Simulation summary

* 6R-lead iodide (R-3m): rev-vdW-DF2 lowest q = 0 optical phonon frequency ν_opt (minus sign if imaginary) 60.59 cm-1, isotropic average of the lattice thermal conductivity tensor at 300 K 0.865 W/(m·K), 300 K lattice thermal conductivity (LTC) transverse to the c axis 1.052 W/(m·K), lattice thermal conductivity parallel to c (300 K) 0.490 W/(m·K), average κL at 300 K (isotopically pure) 0.865 W/(m·K)
* LiYBr4 (C2/m): HSE06+D3 calculated lowest direct band-gap energy E_dir 4.385 eV
* BiSb3Te4Br4 (Cm): r2SCAN+D4 (remark: doubtful: it includes the strain energy of another functional's geometry) alloy formation enthalpy from the P21/m parent compounds SbTeBr and BiTeBr -0.914 meV/atom
* PtNiSi (P4_2/mmc): MACE-MPA-0 (machine-learned potential) mean atomic volume 14 Å3/atom
* ZnPbF6 (R-3), +3% uniaxial strain along [1-100], other dimensions held: PBE0+SOC calculated energy gap 4.9 eV
* InGaAl2O6 (R3m): G0W0+BSE refractive index n at 589 nm with electron-hole interaction 1.863
* ScTiW4 (F-43m): AM05 (remark: doubtful: it includes the strain energy of another functional's geometry) formation energy from the elements 0.1 eV/atom
* LuMn2O6 (P-31m): SevenNet-0 (machine-learned potential) mean atomic volume 11 Å3/atom
* alpha-rhombohedral boron, +2.25% uniaxial strain along [11-20]: r²SCAN average transverse strain -0.364 %
* Ru2CuAl (P4mm), on the lattice of Ag2CuAl: PBEsol DOS near EF (about ±0.2 eV) 0.507 states/eV per atom, mean magnitude of the group velocity on the Fermi surface 2.053 10⁵ m/s, intraband plasma frequency ωp (isotropic average) 2.398 eV, in-plane Drude plasma frequency 2.665 eV, ωp ∥ c 1.746 eV, directionally averaged resistivity–mean free path product 35.93 10⁻¹⁶ Ω m²
* ZrRh2Ni (P4/mmm): AM05 mean atomic volume 14 Å3/atom
* Cd2Sn2SSe3 (P3m1): rMS-RPBEl mean atomic volume 32 Å3/atom